DFT (r2SCAN) gives a Ga atom (bonded to 4 O; 3.61 Å from the defect) at an O vacancy holding one H (charge -1; as H on metal; the missing O was bonded to 2 Ga; nearest metals Ga at 1.4 Å, Ga at 1.7 Å, Ga at 2.6 Å, In at 2.9 Å and In at 3.5 Å) in amorphous In-Ga-O with In:Ga = 1:2 (remark: not checked against measurements; a learned potential made the glass; metals trap two of the electrons, and in HSE06 such forms are almost never as stable as charge +1; without the cell's charged background, about 0.2 eV higher per unit of positive charge; with the core hole its sign may differ) a Ga 1s BE shift (initial state only) vs. mean Ga BE of the defect-free film of -0.02 eV and an initial-state Ga 1s core-level binding energy shift relative to the same atom in the defect-free structure of -0.16 eV. DFT (r2SCAN) predicts that a Ga atom (bonded to 4 O; 2.44 Å from the defect) at interstitial H (charge -1; as H on metal; nearest metals Ga at 1.6 Å, Ga at 2.3 Å, Ga at 2.4 Å, Ga at 2.8 Å and Ga at 3.0 Å) in amorphous In-Ga oxide (In:Ga = 1:5) (remark: not checked against measurements; a learned potential made the glass; usually not the lowest form at this charge; without the cell's charged background, about 0.2 eV higher per unit of positive charge; with the core hole its sign may differ) has a Ga 1s BE shift (initial state only) vs. mean Ga BE of the defect-free film of -0.59 eV and an initial-state Ga 1s core-level binding energy shift relative to the same atom in the defect-free structure of -0.10 eV. DFT (r2SCAN) predicts that a Ga atom (bonded to 4 O; 3.98 Å from the defect) at interstitial H (charge -1; as H on metal; nearest metals Ga at 1.5 Å, Zn at 2.1 Å, Ga at 2.7 Å, Zn at 2.9 Å and Ga at 3.1 Å) in amorphous Ga-Zn-O with Ga:Zn = 1:1 (remark: not checked against measurements; a learned potential made the glass; usually not the lowest form at this charge; without the cell's charged background, about 0.2 eV higher per unit of positive charge; with the core hole its sign may differ) has a Ga 1s BE shift (initial state only) vs. mean Ga BE of the defect-free film of 0.13 eV and an initial-state Ga 1s core-level binding energy shift relative to the same atom in the defect-free structure of -0.26 eV. DFT (r2SCAN) gives a Ga atom (bonded to 5 O; 3.95 Å from the defect) at interstitial H (charge +1; as a hydroxyl; nearest metals Zn at 2.4 Å, Ga at 2.4 Å, Ga at 2.5 Å, Zn at 2.6 Å and Ga at 2.7 Å) in amorphous Ga-Zn-O with Ga:Zn = 2:1 (remark: not checked against measurements; a learned potential made the glass; without the cell's charged background, about 0.2 eV higher per unit of positive charge; with the core hole its sign may differ) a Ga 1s BE shift (initial state only) vs. mean Ga BE of the defect-free film of 0.16 eV and an initial-state Ga 1s core-level binding energy shift relative to the same atom in the defect-free structure of 0.08 eV. DFT (r2SCAN) predicts that a Ga atom (bonded to 5 O; 3.78 Å from the defect) at interstitial H (charge -1; as a hydroxyl; nearest metals Ga at 2.4 Å, In at 2.7 Å, In at 2.8 Å, Ga at 3.0 Å and Ga at 3.1 Å) in amorphous In-Ga-O with In:Ga = 1:1 (remark: not checked against measurements; a learned potential made the glass; it may ionize in a larger cell; metals trap two of the electrons, and in HSE06 such forms are almost never as stable as charge +1; without the cell's charged background, about 0.2 eV higher per unit of positive charge; with the core hole its sign may differ) has a Ga 1s BE shift (initial state only) vs. mean Ga BE of the defect-free film of -0.29 eV and an initial-state Ga 1s core-level binding energy shift relative to the same atom in the defect-free structure of -0.18 eV. DFT (r2SCAN) gives a Ga atom (bonded to 5 O; 2.52 Å from the defect) at interstitial H (charge -1; as a hydroxyl; nearest metals Ga at 2.2 Å, Zn at 2.5 Å, Ga at 2.5 Å, Ga at 2.7 Å and Ga at 3.1 Å) in amorphous Ga-Zn-O with Ga:Zn = 5:1 (remark: not checked against measurements; a learned potential made the glass; metals trap two of the electrons; includes a lasting rearrangement of the glass; without the cell's charged background, about 0.2 eV higher per unit of positive charge; with the core hole its sign may differ) a Ga 1s BE shift (initial state only) vs. mean Ga BE of the defect-free film of -0.23 eV and an initial-state Ga 1s core-level binding energy shift relative to the same atom in the defect-free structure of -0.03 eV. DFT (r2SCAN) gives a Ga atom (bonded to 4 O; 3.92 Å from the defect) at interstitial H (charge -1; as a hydroxyl; nearest metals Zn at 2.6 Å, Zn at 2.7 Å, In at 3.0 Å, Ga at 3.5 Å and In at 3.8 Å) in InGaZnO4 in a low-density amorphous state at 4.75 g/cm³ (remark: not checked against measurements; a learned potential made the glass; the structure isn't a minimum in HSE06; metals trap two of the electrons, and in HSE06 such forms are almost never as stable as charge +1; includes a lasting rearrangement of the glass; without the cell's charged background, about 0.2 eV higher per unit of positive charge; with the core hole its sign may differ) a Ga 1s BE shift (initial state only) vs. mean Ga BE of the defect-free film of 0.04 eV and an initial-state Ga 1s core-level binding energy shift relative to the same atom in the defect-free structure of 0.04 eV. DFT (r2SCAN) predicts that a Ga atom (bonded to 4 O; 3.11 Å from the defect) at interstitial H (charge -1; as H on metal; nearest metals Ga at 1.5 Å, Ga at 2.4 Å, Ga at 2.8 Å, Ga at 3.1 Å and Ga at 3.3 Å) in In-Ga-Zn oxide (amorphous, 2:3:1 metal atomic ratio) (remark: not checked against measurements; a learned potential made the glass; usually not the lowest form at this charge; includes a lasting rearrangement of the glass; without the cell's charged background, about 0.2 eV higher per unit of positive charge; with the core hole its sign may differ) has a Ga 1s BE shift (initial state only) vs. mean Ga BE of the defect-free film of -0.17 eV and an initial-state Ga 1s core-level binding energy shift relative to the same atom in the defect-free structure of -0.10 eV. DFT (r2SCAN) gives a Ga atom (neighbours O at 1.86, 1.90, 1.93, 2.00 and 2.05 Å; nearest metal In at 3.10 Å) in In-Ga-Zn oxide (amorphous, 3:1:1 metal atomic ratio) (non-defective cell, melt-quench realization 5) (remark: not checked against measurements; a learned potential made the glass) a Ga 1s BE shift (initial state only) vs. mean Ga BE of the defect-free film of 0.09 eV. DFT (r2SCAN) predicts that a Ga atom (bonded to 4 O; 3.05 Å from the defect) at interstitial H (charge -1; as H on metal; nearest metals Ga at 1.6 Å, Ga at 2.3 Å, Ga at 3.0 Å, Ga at 3.1 Å and Ga at 3.2 Å) in amorphous Ga2O3 (remark: not checked against measurements; a learned potential made the glass; usually not the lowest form at this charge; without the cell's charged background, about 0.2 eV higher per unit of positive charge; with the core hole its sign may differ) has a Ga 1s BE shift (initial state only) vs. mean Ga BE of the defect-free film of -0.02 eV and an initial-state Ga 1s core-level binding energy shift relative to the same atom in the defect-free structure of 0.39 eV. DFT (r2SCAN) gives a Ga atom (bonded to 4 O; 3.96 Å from the defect) at interstitial H (charge -1; as a hydroxyl; nearest metals Zn at 2.5 Å, Zn at 2.5 Å, Zn at 3.3 Å, Zn at 3.4 Å and Zn at 3.6 Å) in amorphous Ga-Zn-O with Ga:Zn = 1:5 (remark: not checked against measurements; a learned potential made the glass; it may ionize in a larger cell; metals trap two of the electrons, and in HSE06 such forms are almost never as stable as charge +1; without the cell's charged background, about 0.2 eV higher per unit of positive charge; with the core hole its sign may differ) a Ga 1s BE shift (initial state only) vs. mean Ga BE of the defect-free film of 0.02 eV and an initial-state Ga 1s core-level binding energy shift relative to the same atom in the defect-free structure of 0.00 eV. DFT (r2SCAN) predicts that a Ga atom (bonded to 4 O; 3.20 Å from the defect) (the lower in shift of 2 such) at an O vacancy holding one H (charge +1; as H on metal; the missing O was bonded to 3 Ga; nearest metals Ga at 1.8 Å, Ga at 1.8 Å, Ga at 3.3 Å, Ga at 3.4 Å and Ga at 3.4 Å) in In-Ga-Zn oxide (amorphous, 1:3:2 metal atomic ratio) (remark: not checked against measurements; a learned potential made the glass; without the cell's charged background, about 0.2 eV higher per unit of positive charge; with the core hole its sign may differ) has a Ga 1s BE shift (initial state only) vs. mean Ga BE of the defect-free film of -0.05 eV and an initial-state Ga 1s core-level binding energy shift relative to the same atom in the defect-free structure of -0.03 eV. DFT (r2SCAN) predicts that a Ga atom (bonded to 5 O; 2.52 Å from the defect) at interstitial H (charge -1; as a hydroxyl; nearest metals Ga at 2.5 Å, In at 2.7 Å, In at 2.8 Å, In at 3.0 Å and In at 3.1 Å) in amorphous In-Ga-O with In:Ga = 2:1 (remark: not checked against measurements; a learned potential made the glass; it may ionize in a larger cell; metals trap two of the electrons, and in HSE06 such forms are almost never as stable as charge +1; includes a lasting rearrangement of the glass; without the cell's charged background, about 0.2 eV higher per unit of positive charge; with the core hole its sign may differ) has a Ga 1s BE shift (initial state only) vs. mean Ga BE of the defect-free film of -0.24 eV and an initial-state Ga 1s core-level binding energy shift relative to the same atom in the defect-free structure of -0.40 eV. DFT (r2SCAN) predicts that a Ga atom (bonded to 5 O; 2.88 Å from the defect) at interstitial H (charge -1; as H on metal; nearest metals Ga at 1.7 Å, In at 2.3 Å, Ga at 2.9 Å, Ga at 3.2 Å and In at 3.3 Å) in amorphous In-Ga-O with In:Ga = 3:1 (remark: not checked against measurements; a learned potential made the glass; usually not the lowest form at this charge; without the cell's charged background, about 0.2 eV higher per unit of positive charge; with the core hole its sign may differ) has a Ga 1s BE shift (initial state only) vs. mean Ga BE of the defect-free film of 0.12 eV and an initial-state Ga 1s core-level binding energy shift relative to the same atom in the defect-free structure of 0.05 eV. DFT (r2SCAN) gives a Ga atom (neighbours O at 1.87, 1.89 and 1.91 Å; H at 1.52 Å; nearest metal Zn at 2.87 Å; 1.52 Å from the defect) at interstitial H (charge -1; as H on metal; nearest metals Ga at 1.5 Å, Ga at 2.6 Å, Zn at 2.9 Å, Zn at 3.0 Å and Ga at 3.1 Å) in amorphous Ga-Zn oxide (Ga:Zn = 1:2) (remark: not checked against measurements; a learned potential made the glass; usually not the lowest form at this charge; includes a lasting rearrangement of the glass; without the cell's charged background, about 0.2 eV higher per unit of positive charge; with the core hole its sign may differ) a Ga 1s BE shift (initial state only) vs. mean Ga BE of the defect-free film of -0.02 eV and an initial-state Ga 1s core-level binding energy shift relative to the same atom in the defect-free structure of -0.60 eV.